| Crystal | Case | Method | Remark | Result |
|---|---|---|---|---|
| Ga-Zn-O in the amorphous phase (Ga:Zn at. ratio 1:1) | Zn atom (bonded to 4 O at 1.90 to 2.15 Å), sample 3, generated by quenching, no defect introduced | DFT (r2SCAN) | such values missed their lab check; a learned potential made the glass | QCC C_Q for Zn-67 -28.7 MHz; quadrupole asymmetry parameter η 0.88 |
| NH3-mediated Zr–O bond hydrolysis in Zr(OH)3–OZr(OH)3 (ZrO2 cluster model) in water | hydrolysis in 1 M etchant with 3 extra explicit solvent waters | ωB97M-V/SMD//B3LYP-D4 | this method missed its lab check; the change with temperature is unreliable; rough, as its top isn't a saddle; the metal has fewer neighbors than in many solids, so may react far more easily than its film; the metal may hold too few waters; ωB97M-V's barriers on metals are below measured ones; forms with a further bridge, which can be much lower, were left out | decadic logarithm of the Eyring–Polanyi rate per bond in s⁻¹ at 80 °C with etchant at 1 mol dm⁻³ 6.0 |
| the reaction Al(EtCp)I* → Al(EtCp)* + I* on Al-terminated NiAl(100) | - | rev-vdW-DF2 | close to its periodic image, so may depend on the cell's size | Al-I bond length in the transition state (breaking bond) 3.36 Å; absolute value of the transition-state imaginary frequency, frozen slab 19 cm⁻¹; transition-state net Bader charge of the adsorbate -3.16 e; ΔE_ZPE‡ for the forward reaction -0.02 eV |
| a-In–Ga–Zn–O with cation ratio In:Ga:Zn = 3:2:1 | In atom (with a share of the trapped electrons; neighbours O at 2.18, 2.19 and 2.36 Å; nearest metal Zn at 3.01 Å; 2.35 Å from the defect) at an O vacancy holding one H (charge -1; as H on metal; the missing O was bonded to 4 In; nearest metals In at 1.9 Å, In at 2.1 Å, In at 2.4 Å, In at 2.9 Å and Ga at 3.5 Å) | LAK ΔSCF on r2SCAN geometries | not checked against measurements; a learned potential made the glass; it may ionize in a larger cell; metals trap two of the electrons, and in HSE06 such forms are almost never as stable as charge +1; without the cell's charged background, about 0.2 eV higher per unit of positive charge | core-electron binding energy shift ΔCEBE of In 3d from the In mean in the defect-free film -1.02 eV |
| In-Zn-O in the amorphous phase (In:Zn at. ratio 2:1) | O atom (neighbours Zn at 2.01 Å (which has 3 O), Zn at 2.02 Å (4 O), In at 2.24 Å (5 O), In at 2.28 Å (6 O); 2.65 Å from the defect) at an O vacancy with one H 2.7 Å away (charge -1; as H on metal; the missing O was bonded to 3 In and 1 Zn; the metals nearest to the vacant site are In at 1.5 Å, In at 2.1 Å, Zn at 2.2 Å, In at 2.4 Å and In at 3.7 Å) | DFT (r2SCAN) | such values missed their lab check; a learned potential made the glass; it may ionize in a larger cell; metals trap two of the electrons, and in HSE06 such forms are almost never as stable as charge +1 | C_Q (e²qQ/h) of ¹⁷O -2.49 MHz; quadrupole asymmetry parameter η 0.71 |
| non-crystalline CaMgSi2O6 | one H2O molecule, at one cell's bottleneck, in a ring of 3 Ca, 1 Mg, 2 Si and 6 O atoms, centred 1.14 Å from the nearest atom of the undisturbed glass, closest contact H to O 1.37 Å | transition-state theory on r2SCAN+rVV10 | not checked against measurements; a learned potential made the glass; bonds of the glass change; may hold only below about 10^-7 Pa; for the intact gas, which may also react with the glass; a lower path may be missing; uncertain by an order of magnitude or more; a real film may be far more permeable | base-10 logarithm of the gas permeability of that cell in mol/(m·s·Pa) at 25 °C in the dilute limit -39.1 |
| gas-phase adduct of Ta(CH3O)2I3 with CH3OH preceding protonolysis to Ta(CH3O)3I2 and HI | singlet state | ωB97X-D3(BJ) | - | distance between the Ta and I atoms whose bond is broken in the reaction 2.76 Å; Mayer bond index of the Ta-I bond that the reaction cleaves 0.90; distance between the H and O atoms whose bond is broken in the reaction 0.97 Å; Mayer bond index of the H-O bond that the reaction cleaves 0.90; Ta–O distance (bond formed in the reaction) 2.29 Å; bond order (Mayer) of the Ta–O bond formed on going from reactants to products 0.36 |
| hydroxylated wurtzite ZnO(0001), with 5.6 bridging OH per nm² | F atom (bonded to 2 Zn of the surface) of reacted NF3 (split into NO (with O from the slab, on O) and 3 × F (on Zn)), coverage 0.92 per nm² | PBEsol ΔSCF on r2SCAN+rVV10 geometries | not checked against measurements; the slab has an unscreened polarization field; other products may be lower | F 1s core-level shift (CLS) from the line of F bound to N in gas-phase NF3 -8.10 eV |
| N2 adsorbed on CH2CHCHCH2-precovered Ru(0001) with 2.0 CH2CHCHCH2 per nm² | 1.02 nm² of surface per periodic cell | optB88-vdW//rev-vdW-DF2 | the same calculation in rev-vdW-DF2 missed its lab check on clean surfaces | adsorption energy (negative values indicate binding) -0.91 eV; change in E_ads with respect to the pristine surface (positive = less strongly bound) -0.17 eV |
| Cu substituting for Ir at the metastable form of the coincidence interface of IrAl(110) with O-terminated α-quartz SiO2(0001) | one solute atom per 1.27 nm², matched at 10:6 surface cells, rotated by 0°, SiO2 strained by 1.4% and -0.6% | RPBE | the same calculation in r2SCAN missed its lab check; an idealized interface, with no sites tried inside the SiO2; the partner has distorted; the clean interface may be only metastable; the conductor would break within itself first; the fracture surfaces are metastable; the bare oxygen-rich face may have a lower form | Rice-Wang embrittlement energy per solute atom, signed negative for embrittlers and positive for cohesion enhancers, solute ending up on the IrAl fracture surface 0.26 eV |
| HfO2/SiO2 gate stack on Si(001) | O atom (bonded to 3 Hf at 2.02 to 2.35 Å; 1.8 Å from the defect's centre; 4.9 Å into the amorphous HfO2 from the SiO2/HfO2 interface nearest the channel's lower face) at an O vacancy (charge +2; 4.5 Å into the amorphous HfO2 from the SiO2/HfO2 interface nearest the channel's upper face) in a stack | PBEsol ΔSCF on HSE06 geometries | atoms' shifts narrowly missed their lab check; one small model of the interface; includes a wider rearrangement of the stack; a final state kept from drawing electrons into an empty level; includes this model's interface dipole | O 1s core-level shift relative to the mean binding energy inside the defect-free amorphous SiO2 on the channel's upper face -1.65 eV; initial-state ΔEB of O 1s relative to the mean line in amorphous SiO2 on the channel's upper surface without the defect -0.29 eV; final-state (core-hole screening) term of the O 1s binding-energy shift relative to the average line in the amorphous SiO2 on the channel's top face without the defect -1.36 eV |
| Al(N(CH3)2)F bound to the mixed Al–Ru termination of RuAl(110) | - | RPBE//rev-vdW-DF2 | the same calculation in rev-vdW-DF2 missed its lab check | formation energy (reference states: Al(s), CH4(g), NH3(g), HF(g), H2(g)) -0.37 eV |